cubic perovskite strontium titanium oxide, La dopant on a Sr site (La_{Sr}), substituted fraction x = 1/8 by DFT-PBE (remark: doubtful: it includes the strain energy of another functional's geometry) => substitution energy E_sub -1.04 eV
Ru2Al3, slab model of the (001) surface, about 7 Å thick, with copper in place of the outermost aluminum by DFT-PBEsol => electron work function 4.82 eV
SnGeO4 (010) in P21212, #18, 5.1-Å-thick slab by PBE+D3(BJ) (remark: doubtful: it includes the strain energy of another functional's geometry) => surface formation energy 1.45 J/m^2
Al2In2P2AsSb in Pmm2, #25 by DFT (LDA) => calculated E_g 0.69 eV
Ge2N2O in Cmc21, (010) surface, 8.8 Å film by DFT-PBE => mean nearest-neighbour (NN) spacing 1.785 Å, film thickness t from the outermost nuclear positions 7.368 Å, shortest interatomic distance d_min 1.731 Å
TiTaC2 (10-10) in R-3m, #166, 3.6-Å-thick slab by DFT-PBEsol => D(E) averaged from about 0.2 eV below to about 0.2 eV above E_F 0.376 states/eV per atom
Sc3InGa2N6 in Cm, Si substituting for Ga (site 2 of 2), 1 in 4 by DFT (r2SCAN) => substitution energy E_sub 0.37 eV
LiScTe4 in P21/c, (001) surface, 7.0 Å film by DFT-PBEsol => EA 4.29 eV
RhPtCo3Al10 in Pm, #6, neutral Al vacancy defect (v_{Al}) (site 6 of 10), 30-site supercell by DFT (r2SCAN) => D(E) averaged from about 0.4 eV below to about 0.4 eV above E_F 0.369 states/eV per atom
SnSe2 (stannic selenide), 2D form by r2SCAN+D3(BJ)-ATM => EA 5.21 eV
YSc2In2N5 in Imm2, #44, C dopant on a N site (C_{N}) (site 1 of 5), substituted fraction x = 1/15 by MACE-MPA-0 (machine-learned potential) => substitution energy E_sub 2.65 eV
Zn2CdSSe2 in P1, #1 by DFT-PBEsol => hole eff. mass (directional harmonic avg.) 0.272 m0, ΔE_mix vs. R3 Cd3SSe2 and R3 Zn3SSe2 8.010 meV/atom
SnGeO2 in P4/nmm, #129, neutral O interstitial (O_{i}), 32-atom cell, chemical potentials of the pure elements by DFT-PBE (remark: doubtful: it includes the strain energy of another functional's geometry) => E_form -1.94 eV
clinopyroxene magnesium metagermanate (001) in C2/c, #15, 5.1-Å-thick slab by DFT-PBEsol => surface formation energy 1.17 J/m^2
VN (vanadium(III) nitride) in P63/mmc, #194, (11-20) slab, 5.5-Å-thick slab by PET-MAD-S 1.6 (machine-learned potential) => surface formation energy 3.04 J/m^2
filled skutterudite LaFe4P12 by SCAN => D(E) averaged from about 0.4 eV below to about 0.4 eV above E_F 0.284 states/eV per atom